Computed values

Zn/Hf co-substituted wurtzite AlN with cation-site fractions of 16.7% Zn and 16.7% Hf ((0001) film at 0% biaxial strain, one quasi-random Al32Zn8Hf8N48 cell) was studied in r2SCAN+rVV10, where its Q_Bader(Al), mean equals 2.50 e, its Q_Bader(Zn), mean equals 1.09 e, its Q_Bader(Hf), mean equals 2.33 e and its Q_Bader(N), mean equals -2.23 e.